Simulation summary

With PBE+D3(BJ), we obtain for a (11-20) slab of InGaNAs (space group No. 156) (film 5.6 angstroms in thickness) (remark: doubtful: it includes the strain energy of another functional's geometry) a surface energy of 0.90 J/m².
With DFT-PBE, we obtain for the (110) surface of zinc-blende CdSe (space group F-43m) (8.7 Å film) a surface energy of 0.26 J/m².
Calculations on a (11-20) slab of Zr₂IrAuSn₂ (space group No. 160) (film 6.8 angstroms in thickness) with DFT (LDA) yield a surface energy of 2.09 J/m².
Calculations on a (11-20) slab of HgZnSeTe (space group No. 156) (film 4.3 angstroms in thickness) with DFT (LDA) yield a surface energy of 0.31 J/m².
Calculations on a (11-20) slab of In₄AlP₄As (space group No. 160) (film 6.2 angstroms in thickness) with DFT-PBEsol yield a surface energy of 0.71 J/m².
Calculations on the (11-20) surface of Na6SbBi (space group P-6m2) (13.6 Å film) with MACE-MPA-0 (machine-learned potential) yield a surface energy of 0.31 J/m².
With MACE-MPA-0 (machine-learned potential), we obtain for the (110) surface of Pt3Cu (space group Pmmm) (4.5 Å film) a surface energy of 1.48 J/m².
With RPBE+D3, we obtain for a (10-11) slab of SrIn₂ (space group No. 194) (film 7.6 angstroms in thickness) (remark: doubtful: it includes the strain energy of another functional's geometry) a surface energy of 0.87 J/m².